DFT results

a-TiO<sub>2</sub> with a surface OH coverage of 4.1 per nm², reaction C6H11O* + H2 → C6H12O + H* at a full inhibitor layer of 3-hexyne (bound by hexyne + H* → C6H11*; 2.7 per nm²), 1.46 nm² supercell, gas pressure 10 Pa | transition-state theory on r2SCAN+rVV10 (remark: this method missed its lab check on layers' densities and losses; one patch of a glass that a learned potential made) | log10 of the desorption rate constant of the gaseous product in s⁻¹ at 250 °C: 10.5 | log10 of the reactive uptake coefficient at 250 °C: -18.3
amorphous SiO2 with 4.1 OH per nm², reaction O-H* + Si2H6 → O-SiH2(SiH3)* + H2, 1.45 nm² cell, gas at 10 Pa | transition-state theory on optB88-vdW//r2SCAN+rVV10 (remark: not checked against measurements; one patch of a glass that a learned potential made; the slab has a lower form) | log10 of the desorption rate constant of the gaseous product in s⁻¹ at 250 °C: 12.4
a-HfO<sub>2</sub> with a surface OH coverage of 6.7 per nm², reaction Ru(tmm)(CO)3 → Ru(tmm)(CO)2* + CO (Ru(tmm)(CO)3 = tricarbonyl(trimethylenemethane)ruthenium) at a full inhibitor layer of ethanol (bound by EtOH + OH* → C2H5O* + H2O; 5.9 per nm²), less one molecule per cell,, 1.19 nm² supercell, gas pressure 10 Pa | transition-state theory on r2SCAN+rVV10 (remark: not checked against measurements; one patch of a glass that a learned potential made; with estimated vibrations) | log10 of the desorption rate constant of the gaseous product in s⁻¹ at 250 °C: 9.6 | log10 of the reactive uptake coefficient at 250 °C: -22.5
a-Al<sub>2</sub>O<sub>3</sub> with a surface OH coverage of 7.2 per nm², reaction C6H15OSi* + H* → C6H16OSi at a full inhibitor layer of butyl(dimethylamino)dimethylsilane (bound by SiMe2(nBu)(NMe2) + H* → SiC6H15* + C2H7N; 2.7 per nm²), 1.11 nm² periodic slab model | transition-state theory on r2SCAN+rVV10 (remark: this method missed its lab check on layers' densities and losses; one patch of a glass that a learned potential made; the slab has a lower form) | log10 of the desorption rate constant of the gaseous product in s⁻¹ at 250 °C: 8.7
TiN(111) covered by a complete O layer continuing the N sublattice, with H on one third of the O atoms, reaction O-H* + HfCl4 → O-HfCl3* + HCl at a full inhibitor layer of trimethoxy(propyl)silane (bound by Si(nPr)(OMe)3 + H* → SiC5H13O2* + CH4O; 1.8 per nm²), less one molecule per cell,, 1.62 nm² supercell, gas pressure 10 Pa | transition-state theory on r2SCAN+rVV10 (remark: not checked against measurements; with estimated vibrations) | log10 of the desorption rate constant of the gaseous product in s⁻¹ at 250 °C: 11.4 | log10 of the reactive uptake coefficient at 250 °C: 0.0
amorphous Si<sub>3</sub>N<sub>4</sub> with 4.3 NH<sub>2</sub> and 4.3 NH per 100 Å² of surface, reaction N-[C3H7Cl2Si]* + HfCl4 → N-HfCl3* + [C3H7Cl2Si]Cl at a full inhibitor layer of trichloro(propyl)silane (bound by Si(nPr)Cl3 + H* → SiC3H7Cl2* + HCl; 2.6 per nm²), less one molecule per cell,, 1.16 nm² supercell, gas pressure 10 Pa | transition-state theory on optB88-vdW//r2SCAN+rVV10 (remark: not checked against measurements; its edge-sharing tetrahedra may be unusually reactive; one patch of a glass that a learned potential made; the slab has a lower form; with estimated vibrations) | log10 of the desorption rate constant of the gaseous product in s⁻¹ at 250 °C: 12.1
Si<sub>0.5</sub>Ge<sub>0.5</sub>(100)-(2×1) slab with one H adsorbed on each atom of the surface dimers, reaction Ge-H* + SiH2Cl2 → Ge-Cl* + SiH3Cl, 1.22 nm² supercell, gas pressure 10 Pa | transition-state theory on HSE06-D3(BJ)//r2SCAN+rVV10 (remark: not checked against measurements; one random arrangement of the alloy) | log10 of the desorption rate constant of the gaseous product in s⁻¹ at 250 °C: 13.0
Si(100)-(2×1), with one H on each dimer atom, reaction Si-H* + BuPO3H2 → Si-O2P(OH)Bu* + H2 (BuPO3H2 = butylphosphonic acid), 1.18 nm² cell, gas at 10 Pa | transition-state theory on optB88-vdW//r2SCAN+rVV10 (remark: not checked against measurements) | log10 of the desorption rate constant of the gaseous product in s⁻¹ at 250 °C: 12.4
bare Pt(111) surface, reaction C5H14NSi* + H2 → SiMe3(NMe2) + H* at a full inhibitor layer of (dimethylamino)trimethylsilane (bound by SiMe3(NMe2) → SiC5H14N* + ½ H2; 1.8 per nm²), 1.67 nm² supercell, gas pressure 10 Pa | transition-state theory on r2SCAN+rVV10 (remark: this method missed its lab check on layers' densities and losses) | log10 of the desorption rate constant of the gaseous product in s⁻¹ at 250 °C: 6.9 | log10 of the reactive uptake coefficient at 250 °C: -3.8
hydroxylated monoclinic ZrO2(-111), with 4.5 bridging OH per nm², reaction O-H* + HfCl4 → O-HfCl3* + HCl at a full inhibitor layer of bis(dimethylamino)dimethylsilane (bound by SiMe2(NMe2)2 + H* → SiC4H12N* + C2H7N; 2.3 per nm²), less one molecule per cell,, 1.33 nm² cell, gas at 10 Pa | transition-state theory on r2SCAN+rVV10 (remark: not checked against measurements; with estimated vibrations) | log10 of the desorption rate constant of the gaseous product in s⁻¹ at 250 °C: 12.5 | log10 of the reactive uptake coefficient at 250 °C: 0.0
amorphous Si2N2O with 1.7 NH2, 3.4 OH and 3.4 NH per nm², reaction O-H* + Hf(NEtMe)4 → O-Hf(NEtMe)3* + HNEtMe (Hf(NEtMe)4 = tetrakis(ethylmethylamido)hafnium), 1.18 nm² cell, gas at 10 Pa | transition-state theory on ωB97M-V//r2SCAN+rVV10 (remark: not checked against measurements; an upper limit; its edge-sharing tetrahedra may be unusually reactive; one patch of a glass that a learned potential made; the slab has a lower form) | log10 of the desorption rate constant of the gaseous product in s⁻¹ at 250 °C: 12.4
(0001)-oriented AlN (uppermost Al sites ¾ NH<sub>2</sub>, ¼ NH<sub>3</sub>) with N-bound MoCl<sub>4</sub> left by HCl elimination between MoCl<sub>5</sub> and a surface N-H group, reaction MoCl4* + H2 → MoHCl3* + HCl, 1.00 nm² supercell, gas pressure 10 Pa | transition-state theory on r2SCAN+rVV10 (remark: not checked against measurements; the polar slab has an unscreened field; the precursor's own reaction is doubtful) | log10 of the desorption rate constant of the gaseous product in s⁻¹ at 250 °C: 11.2 | log10 of the reactive uptake coefficient at 250 °C: -15.2
bare Mo(110), reaction C6H6N* + H2O → aniline + OH* at a full inhibitor layer of aniline (bound by aniline → C6H6N* + ½ H2; 2.6 per nm²), 1.54 nm² cell, gas at 10 Pa | transition-state theory on r2SCAN+rVV10 (remark: this method missed its lab check on layers' densities and losses) | log10 of the desorption rate constant of the gaseous product in s⁻¹ at 250 °C: 4.8 | log10 of the reactive uptake coefficient at 250 °C: -17.7
Cu<sub>2</sub>O(100) with 5.6 bridging OH/nm² (model of native copper oxide), reaction C6H11O* + H* → C6H12O at a full inhibitor layer of 3-hexyne (bound by hexyne + H* → C6H11*; 2.8 per nm²), 1.43 nm² periodic slab model | transition-state theory on r2SCAN+rVV10 (remark: this method missed its lab check on layers' densities and losses) | log10 of the desorption rate constant of the gaseous product in s⁻¹ at 250 °C: 5.5
hydrogen-terminated 4H-SiC(0001) surface with one H bonded to each topmost Si, reaction Si-H* + BuSH → Si-SBu* + H2 (BuSH = butanethiol), 0.98 nm² supercell, gas pressure 10 Pa | transition-state theory on HSE06-D3(BJ)//r2SCAN+rVV10 (remark: not checked against measurements; on the hexagonally stacked one of this polytype's two terraces) | log10 of the desorption rate constant of the gaseous product in s⁻¹ at 250 °C: 11.7
amorphous InGaZnO4 with 6.9 OH per nm², reaction C4H9S* + H* → BuSH at a full inhibitor layer of butanethiol (bound by BuSH + OH* → C4H9S* + H2O; 5.2 per nm²), 1.16 nm² cell | transition-state theory on r2SCAN+rVV10 (remark: this method missed its lab check on layers' densities and losses; one patch of a glass that a learned potential made; the slab has a lower form) | log10 of the desorption rate constant of the gaseous product in s⁻¹ at 250 °C: 9.7
bare Cu(111) surface, reaction [C6H5S]* + HfCl4 → Cl* + [C6H5S]HfCl3 at a full inhibitor layer of benzenethiol (bound by PhSH → C6H5S* + ½ H2; 5.4 per nm²), 1.48 nm² supercell, gas pressure 10 Pa | transition-state theory on optB88-vdW//r2SCAN+rVV10 (remark: not checked against measurements; with estimated vibrations) | log10 of the desorption rate constant of the gaseous product in s⁻¹ at 250 °C: 11.5
Co native oxide surface model: wurtzite CoO(0001), 5.7 OH/nm², all bridging, reaction Ru(dmbd)(CO)3 → Ru(dmbd)(CO)2* + CO (Ru(dmbd)(CO)3 = tricarbonyl(2,3-dimethylbutadiene)ruthenium), 1.40 nm² supercell, gas pressure 10 Pa | transition-state theory on rev-vdW-DF2//r2SCAN+rVV10 (remark: not checked against measurements; this method nearly closes the oxide's gap) | log10 of the desorption rate constant of the gaseous product in s⁻¹ at 250 °C: 12.5